With PBEsol ΔSCF on r²SCAN+rVV10 geometries, we obtain for a C atom (in C6H19AlN3; bonded to 3 H and N; one of 6 alike) of reacted Al(NMe2)3 (turned into C6H19AlN3 (with H from the slab, on Hf and O)) on amorphous HfO2 with 6.7 OH per nm² (coverage 0.84 per nm²) (remark: not checked against measurements; one small patch, and a learned potential made the glass; other products may be lower) a core-level C 1s binding-energy shift (relative to C bonded to 3 H and N in gaseous Al(NMe2)3) of -0.22 eV.
Calculations on RuCl2(CO)2(ads) → RuCl2(CO)(ads) + CO(ads) on mixed-terminated (Al/Ru) RuAl(110) with harmonic transition-state theory on optB88-vdW//rev-vdW-DF2 (remark: the same calculation in rev-vdW-DF2 missed its lab check on barriers; an earlier saddle may be higher) yield a log10 of the forward rate constant in s⁻¹ (200 °C) of 10.3, a log10 of the forward rate constant in s⁻¹ (300 °C) of 10.8, a log10 of the forward rate constant in s⁻¹ (400 °C) of 11.1 and a log10 of the backward rate constant in s⁻¹ (300 °C, per site at unit coverages) of 8.9.
Calculations on a pair made of an O vacancy defect and a Mg substitutional on Si in α-quartz O2Si [#154] (N↑ − N↓ equivalent to 0 μB at q = +2 and 1 μB at q = +1, higher-lying local minimum at q = +1) with DD-r²SCAN (remark: it has rearranged away from the named sites; a lower electronic state was found; an unsure charge correction; one vibration describes it poorly; such barriers missed their lab check, and real ones can be far lower) yield a Marcus capture barrier (electron capture at charge +2) of 0.26 eV, a classical capture barrier from the configuration-coordinate curves (hole capture at charge +1) of 0.48 eV and a Marcus capture barrier (hole capture at charge +1) of 0.18 eV.
With RPBE//rev-vdW-DF2, we obtain for HCl on Al/Co-terminated CoAl(110) in the presence of preadsorbed hydrogen (6.6 × 10¹⁴ atoms/cm²) (A = 0.91 nm²) (remark: the same calculation in rev-vdW-DF2 missed its lab check on clean surfaces) an adsorption energy (negative if bound) of -0.03 eV and a change in adsorption energy from the clean surface (positive if weaker) of -0.02 eV.
With r2SCAN meta-GGA, we obtain for a pair made of a Sc substitutional on Al and a C substitutional on N in wurtzite AlN [#186] (defect charge of +3) a Bader charge of Al (one atom 3.9 Å from the defect's centre) of 2.40 e, a Bader charge of N (one atom 4.8 Å from the defect's centre) of -2.43 e and a Bader charge of Al (one atom 5.3 Å from the defect's centre) of 2.38 e.
Calculations on a H adatom on bare TaC(100) with transition-state theory on rev-vdW-DF2 with r²SCAN+rVV10's prefactor (remark: the same calculation in r2SCAN+rVV10 missed its lab check on barriers) yield a rate per path of hopping in the easiest direction (25 °C) of 210 s⁻¹, a rate per path of hopping in the easiest direction (100 °C) of 30000 s⁻¹, a rate per path of hopping in the easiest direction (250 °C) of 8.7e+06 s⁻¹ and a rate per path of hopping in the easiest direction (400 °C) of 2.1e+08 s⁻¹.
With r²SCAN with semicore states, we obtain for a Zn atom (bonded to 5 O at 1.97 to 2.23 Å) in amorphous indium gallium zinc oxide with an atomic ratio of In:Ga:Zn = 2:1:2 (defect-free, melt-quenched sample 6) (remark: such values missed their lab check; a learned potential made the glass) a quadrupole coupling C_Q of ⁶⁷Zn of -20.0 MHz.
With rev-vdW-DF2, we obtain for the reaction Ru(C6H6)(chd)* → Ru(C6H6)* + chd* on Ru(0001) precovered with 7.5 CO per nm² (1.59 nm² cell, chd: 1,3-cyclohexadiene) (remark: this method missed its lab check on clean surfaces' barriers; the barrier may be too high, as the path starts above the reactants' lowest state; the path may rise further; only an estimate, as no saddle converged) an activation barrier from the adsorbed reactant of 2.24 eV.
Calculations on the reaction Co(EtCp)* + H* → Co* + EtCpH* on Co/Si-terminated CoSi2(110) (EtCpH: 1-ethylcyclopentadiene) with r²SCAN+rVV10//rev-vdW-DF2 (remark: the same calculation in rev-vdW-DF2 missed its lab check) yield an activation barrier from the separately adsorbed reactants of 1.01 eV.
With LAK with a full core hole on r²SCAN geometries, we obtain for an O atom (neighbours Ga at 1.82 Å (which has 4 O), Ga at 1.84 Å (4 O), Zn at 2.09 Å (5 O)) in amorphous indium gallium zinc oxide with an atomic ratio of In:Ga:Zn = 2:3:1 (undefected host, quenched structure no. 5, broadening width 1 eV, energies corrected to reproduce the experimental peak in ZnO) (remark: not checked against measurements; a learned potential made the glass) a peak cross-section of the O K-edge absorption (1st of 3 peaks) of 1.14 Mb, a peak cross-section of the O K-edge absorption (2nd of 3 peaks) of 0.86 Mb and a peak cross-section of the O K-edge absorption (3rd of 3 peaks) of 0.54 Mb.
With rev-vdW-DF2 with HSE06 band edges, we obtain for a Li interstitial defect in zinc-blende SZn [#216] (chemical potentials referenced to the elemental phases) (remark: a lower state may be missing; not checked against measurements) a formation energy with Fermi level in mid gap of -0.72 eV and a most stable charge with Fermi level in mid gap of 1 e.
With HSE06-D3(BJ)//r²SCAN+rVV10, we obtain for the reaction NH3(g) → NH2* + H* (dissociative adsorption; NH2 goes to the Ge atom and H to the Sn atom) at neighbouring atoms of two dimers in one row (bare Ge and bare Sn) on clean Ge(001)-(2×1) (surface supercell of 2.56 nm²) (remark: r2SCAN+rVV10 missed its lab check on barriers) an activation barrier (from the adsorbed state) of 1.67 eV, a transition-state energy (relative to the separated reactants) of 0.49 eV and a reverse barrier of 0.79 eV.
Calculations on a 2-atom Au cluster on monolayer 1T-SnS2 (lowest heaped or upright form) with r²SCAN+rVV10 yield a shortest Au-Au distance within the cluster of 2.48 Å, a shortest distance to a surface S atom of 2.26 Å, a net Bader charge on the cluster of -0.10 e, a net Hirshfeld spin moment on the cluster of 0.0 μB and an adhesion energy against the free cluster frozen in this shape (positive if bound) of 1.52 eV.
With PBEsol on rescaled r²SCAN geometries, we obtain for an unsupported (110) film with a thickness of 2.94 nm, made of MoSi2 [#139] (13 layers of atoms, upper face decorated with ordered fluorine adatoms (5.6 nm⁻²), J ∥ [1-1-1], T = 300 K) (remark: not checked against measurements) a ballistic conductance per width of 7.94 G₀/nm, a ballistic conductance per cross-sectional area of 0.209 ×10¹⁵ S/m², a ratio to the bulk's ballistic conductance per area of 1.35, a ratio to the bulk's conductivity (at the same constant relaxation time) of 0.879 and a ratio to the clean film's ballistic conductance (along the same crystal direction) of 0.878.
Calculations on an O atom (bonded to 4 Zn at 1.94 to 2.02 Å) in Ga-Zn-O in the amorphous phase (Ga:Zn at. ratio 1:5) (defect-free, melt-quenched sample 3) with LAK on r²SCAN geometries (remark: such values missed their lab check; a learned potential made the glass) yield a quadrupole coupling C_Q of ¹⁷O of -1.24 MHz.
Calculations on the gas-phase reaction HCl + Si(OH)(OSiH3)3 → H2O + SiCl(OSiH3)3 (second reactant: a molecular model of a lone silanol; surface modeled: silica) with ωB97X-D3(BJ) yield a reaction entropy at 298 K and 1 bar of -1.9 J/(mol K).
With r2SCAN meta-GGA, we obtain for a missing O atom near the interface of Al-doped HfO2/SiO2 on an Si(001) substrate (0.2 Å into the amorphous HfO2 from interface 3, the second interface of SiO2 with HfO2, total charge 0, reaction: the O vacancy + H2 → 2 H on its cations) (remark: one path at one site in one model; may include a change elsewhere in the stack; not checked against measurements) an energy of the initial state relative to the neutral site alone and H2 in the gas of -0.05 eV, an energy of the transition state relative to the neutral site alone and H2 in the gas of 0.29 eV and an energy of the final state relative to the neutral site alone and H2 in the gas of -0.05 eV.
With LC-ωPBE-D3(BJ)/SMD//B3LYP-D4, we obtain for the aqueous cleavage of the Si-Si bond of Si(OH)3-SiH2PH2 (a cluster model of phosphorus-doped silicon) by water (neat H₂O, associative path, 3 added explicit H₂O) (remark: this method missed its lab check) a Gibbs energy barrier at 25 °C (largest rise from the reactants or any minimum reached first) of 110.0 kJ/mol and a log10 of the Eyring rate per bond in s⁻¹ (25 °C, in pure water) of -6.5.
With HSE06 on r²SCAN geometries, we obtain for an O atom (bonded to 4 In; to 3 In without the defect; 3.80 Å from the defect) at an O vacancy with one H 2.6 Å away (charge -1; as H on metal; the missing O was bonded to 3 In and 1 Ga; the metals nearest to the vacant site are In at 1.7 Å, Ga at 2.2 Å, In at 2.2 Å, Ga at 2.5 Å and Ga at 3.5 Å) in In-Ga-O in the amorphous phase (In:Ga at. ratio 2:1) (remark: such values missed their lab check; a learned potential made the glass; metals trap two of the electrons, and in HSE06 such forms are almost never as stable as charge +1) a quadrupole coupling C_Q of ¹⁷O of 3.29 MHz.
With r²SCAN ΔSCF on r²SCAN+rVV10 geometries, we obtain for an O atom (bonded to H and O) of intact adsorbed H2O2 on bare W(110) (coverage 0.88 per nm²) (remark: not checked against measurements; at best metastable, as a reacted form is lower) a core-level O 1s binding-energy shift (relative to O bonded to H and O in gaseous H2O2, after adding the adsorbate-free surface's work function) of -4.84 eV, an initial-state part of the O 1s shift (relative to O bonded to H and O in gaseous H2O2, after adding the adsorbate-free surface's work function) of 0.78 eV and a final-state (screening) part of the O 1s shift (relative to O bonded to H and O in gaseous H2O2, after adding the adsorbate-free surface's work function) of -5.62 eV.
With r²SCAN+rVV10, we obtain for an O atom (bonded to C; one of 3 alike) of intact adsorbed tricarbonyl(1,3-cyclohexadiene)ruthenium on bare Cu(111) surface (surface coverage 1.14 nm⁻²) (remark: partly dissociated, with a bond stretched by over 18%; at best metastable, as a reacted form is lower) a bond length O-C of 1.17 Å and a height above the adsorbate-free surface's top heavy atom of 2.9 Å.
With r²SCAN molecular dynamics, we obtain for the recoil ejection of Cl from the surface of silicon (100) (clean p(2×2) asymmetric-dimer starting surface, HCl uptake 6.8 nm⁻²) (topmost Cl, bonded to 1 surface Si atom, initial velocity along the outward normal, 1.18 nm² supercell, T = 0 K) (remark: not checked against measurements) an outward kinetic energy left to the Cl3Si once it has escaped (estimated after a recoil of 4.811 eV) of 0.06 eV, an outward kinetic energy left to the Cl3Si once it has escaped (estimated after a recoil of 5.329 eV) of 0.33 eV, an outward kinetic energy left to the Cl3Si once it has escaped (estimated after a recoil of 6.163 eV) of 0.46 eV and an outward kinetic energy left to the Cl3Si once it has escaped (estimated after a recoil of 6.502 eV) of 0.46 eV.
With PBEsol on HSE06 geometries, we obtain for a Mn substitutional on Si in beta-CSi (3C structure, Q = -2, electron spin 5/2, defect symmetry roughly Td (-43m)) a net spin on all the C atoms of 0.59 electrons, a net spin on all the Mn atoms of 3.45 electrons and a net spin on all the Si atoms of 0.96 electrons.
With HSE06+rVV10 on r²SCAN+rVV10 geometries, we obtain for one scandium atom on an unsupported, defect-free monolayer of 1T-HfS2 (remark: the same calculation in r2SCAN+rVV10 missed its lab check; may not be converged) a binding energy (at its deepest site, against the free atom, positive if bound) of 3.83 eV and an energy relative to the free atom (at the transition state for passing through) of -0.57 eV.
Calculations on AlAs (space group F-43m) doped with 6.8×10²⁰ cm⁻³ Ge occupying 3.12% of the As sublattice (periodic dopants in charge state q = 0, undoped lattice parameters from r2SCAN, w/o SOC) with r2SCAN meta-GGA (remark: not checked against measurements) yield a spectral weight kept by the unfolded band (at the Fermi surface) of 65 %, a share of the band on Ge (at the Fermi surface) of 18 % and a share of the band on the replaced atom before doping (at the Fermi surface) of 2.6 %.
Calculations on a Ga atom (with a share of the trapped electrons; neighbours O at 1.89, 1.91 and 2.00 Å; nearest metal Ga at 2.54 Å; 1.4 Å from the defect) at an O vacancy (charge 0; the missing O was bonded to 3 Ga; nearest metals Ga at 1.4 Å, Ga at 1.7 Å, Ga at 2.3 Å, Ga at 3.0 Å and Ga at 3.6 Å) in Ga2O3 with an amorphous structure with LAK on r²SCAN geometries (remark: such values missed their lab check; a learned potential made the glass) yield a quadrupole coupling C_Q of ⁷¹Ga of -25.3 MHz and a field-gradient asymmetry η of 0.78.
With HSE06-D3(BJ)//r²SCAN+rVV10, we obtain for the etch step (*N)2Si(OH)2 + HF(g) → (*N)SiF(OH)2 + *NH (HF breaking the Si-N back bond; once the site has reacted with 1 H2O; the site also has a dative bond to *NH2) on β-Si3N4(0001) with 6.0 NH2 and 6.0 NH per nm² (1.50 nm² cell) a calculated gap of the thin slab with its surface states (before the step) of 4.31 eV, a highest occupied level of the slab (before the step, relative to vacuum) of -5.00 eV, a lowest unoccupied level of the slab (before the step, relative to vacuum) of -0.69 eV and a calculated gap of the thin slab with its surface states (at the transition state) of 4.33 eV.
With PBEsol on r²SCAN+rVV10 geometries, we obtain for rocksalt MgO with 1 Mg replaced by Cd in a supercell of 16 formula units (pseudocubic axes with a ≤ b ≤ c, stress-free Im-3m structure) (remark: this method missed its lab check) an optical permittivity along a of 3.32, an optical permittivity along b of 3.32 and an optical permittivity along c of 3.32.
With optB88-vdW//rev-vdW-DF2, we obtain for the reaction Al(C2H5)3* → Al(C2H5)2* + C2H5* on Al/Ni-terminated NiAl(110) precovered with 2.4 dmap per nm² (1.64 nm² cell, dmap: 1-dimethylamino-2-propoxide) (remark: the same calculation in rev-vdW-DF2 missed its lab check on clean surfaces' barriers; the layer has a lower arrangement that the search missed; the saddle has no imaginary mode on a rigid slab; any barrier to entering the layer is left out) an energy of the transition state relative to the gas-phase reactant of -0.08 eV.
Calculations on one H2 molecule in amorphous-phase MgAl2O4 (at one cell's bottleneck, in a ring of 4 Al, 1 Mg and 5 O atoms, centred 1.55 Å from the nearest atom of the undisturbed glass, closest contact H to O 1.89 Å) with r²SCAN on r²SCAN+rVV10 geometries (remark: not checked against measurements; a learned potential made the glass) yield a barrier to permeation (highest point of the easiest path through the glass, relative to the free gas) of 1.96 eV and a barrier to diffusion (highest point of the easiest path through the glass, relative to the lowest site) of 1.87 eV.
With HSE06 on r²SCAN geometries, we obtain for an O atom (bonded to 3 Ga; 2.25 Å from the defect) at an O vacancy (charge +2; the missing O was bonded to 2 Ga and 1 Zn; nearest metals Ga at 2.3 Å, Ga at 2.5 Å, Ga at 2.6 Å, Zn at 3.1 Å and Ga at 3.4 Å) in Ga-Zn-O in the amorphous phase (Ga:Zn at. ratio 2:1) (remark: such values missed their lab check; a learned potential made the glass) a quadrupole coupling C_Q of ¹⁷O of 6.89 MHz.
Calculations on adsorbed NH on the (100) surface of rhodium (A = 1.16 nm²) with rev-vdW-DF2 (remark: lies above a mixture of thinner and denser layers in rev-vdW-DF2) yield a work function (8.6 per nm²) of 3.08 eV and a mean Bader charge per adsorbate (8.6 per nm²) of -0.56 e.